DFT results

orthorhombic ordered Ga0.75Al0.25Sb0.75As0.25 [Amm2]
functional: r2SCAN meta-GGA
E_f: -0.26 eV atom⁻¹

orthorhombic Cu2ZnSiS4
functional: DFT-LDA
remark: doubtful: it includes the strain energy of another functional's geometry
E_f: -0.69 eV atom⁻¹

rhombohedral SrMgZn2 [R-3m]
functional: HSE06 hybrid DFT
remark: doubtful: it includes the strain energy of another functional's geometry
E_f: -0.13 eV atom⁻¹

hexagonal Nb4BC7 [P-6m2]
functional: GGA-PBEsol
E_f: 0.45 eV atom⁻¹